We ran DFT (PBEsol) on the band of the skeletal bend at CH bonded to two C and Ru (mixed with the antisymmetric Ru-C stretch of CH bonded to two C and Ru; the lower in wavenumber of 2 such; one mode per cell) at the reacting site before the step O-Ru(EtCp)* + N2H4 → O-Ru(NHNH2)* + EtCpH (earlier: Ru(EtCp)(dmpd) binds at O-H and loses dmpd as Hdmpd; dmpd = 2,4-dimethylpentadienyl) on α-cristobalite SiO2(101) with 4.9 single silanols per nm² (1.6 nm² cell) (remark: not checked against measurements; another conformer than in r2SCAN+rVV10; rough, from few k-points) and found that its infrared band strength per cell, summed over the two in-plane axes is 0.1 km/mol.